Simulation summary

[OFR2] Ga3Al4Sb7 (R3m): electron effective mass = 0.05 electron masses
[PBEsol] Cu2NaPSe4 (I-42m, no. 121): electron effective mass = 0.14 electron masses
[PBEsol] SnMg4SiO8 (F-43m, no. 216): electron effective mass = 0.33 electron masses
[r2SCAN] PbIn2CaI5Br (P1, no. 1) (remark: doubtful): electron effective mass = 0.78 electron masses